With HSE06 on r2SCAN geometries, we obtain for an O atom (bonded to 4 In at 2.13 to 2.30 Å) in amorphous-phase In2O3 (melt-quench model no. 2, without defects) (remark: such values missed their lab check; a learned potential made the glass) a quadrupole coupling C_Q of ¹⁷O of 2.37 MHz.
Calculations on substitutional sulfur on the oxygen site (S_O) in sinoite (disilicon dinitride oxide) with DD-RSH-CAM (remark: the carriers may be the host's own; a charge may not be stable) yield a highest stable charge of 2 e.
Calculations on Cl at the coincidence interface of Ir(111) with Al-terminated α-Al2O3(0001) (one solute atom per 0.77 nm², matched at 3:1 surface cells, rotated by 30°, Al2O3 strained by -1.1% and -1.1%) with RPBE (remark: the same calculation in r2SCAN missed its lab check; an idealized interface, with no sites tried inside the Al2O3; the cell's two interfaces act on each other across the thin layer) yield a Rice-Wang change in the work of separation per solute atom (negative if embrittling) (solute on the Ir fracture surface) of -3.82 eV.
Calculations on a surface Hf atom (bonded to 6 O, and to O of the adsorbate; 1.3 Å below the adsorbate-free surface's top heavy atom) beside intact adsorbed MeOH on bare monoclinic HfO2(-111) (coverage 0.76 per nm²) with PBEsol ΔSCF on r2SCAN+rVV10 geometries (remark: its lab check passed, but had no case like this; less sure for a transition metal in a compound) yield a core-level Hf 4f7/2 binding-energy shift (relative to the substrate's own line) of 0.07 eV.